Computed values

At the HSE06 on r2SCAN geometries level, an O atom (bonded to 1 In, 1 Ga and 2 Zn; to 1 Ga and 2 Zn without the defect; 3.64 Å from the defect) at an O vacancy holding one H (charge -1; as H on metal; the missing O was bonded to 1 In, 2 Ga and 1 Zn; nearest metals Ga at 1.8 Å, Ga at 2.1 Å, In at 2.3 Å, Zn at 2.4 Å and In at 3.7 Å) in amorphous InGaZnO4 (remark: such values missed their lab check; a learned potential made the glass; metals trap two of the electrons, and in HSE06 such forms are almost never as stable as charge +1) shows a quadrupole coupling C_Q of ¹⁷O of -4.45 MHz.